Computed values

[PBEsol] TiSi4C5 in Cm: density ρ = 3.381 g/cm3, mean NN distance = 1.751 Å, lattice parameter along the a axis = 9.864 Å, b = 2.929 Å, c = 8.110 Å, β (conventional cell) = 112.6 °
[r2SCAN] ordered Ge0.375Si0.625 in R3m: density ρ = 3.539 g/cm3, mean NN distance = 2.382 Å, lattice parameter along the a axis = 3.903 Å, c = 38.23 Å, average Ge-site bond length (4 nearest neighbors) = 2.396 Å